Computed values

* CoCp(CO)2 adsorbed on bare W(110), coverage 0.88 per nm², intact: r²SCAN+rVV10 (remark: at best metastable, as a reacted form is lower in r2SCAN+rVV10) shortest Co(adsorbate)-W(surface) bond length 2.60 Å, shortest O(adsorbate)-W(surface) bond length 2.15 Å, shortest C(adsorbate)-W(surface) bond length 2.10 Å, maximum adsorption-induced C–O bond length change 0.225 Å, maximum adsorption-induced Co–C bond length change 0.202 Å, largest-magnitude change in C-C bond length on adsorption (signed) -0.018 Å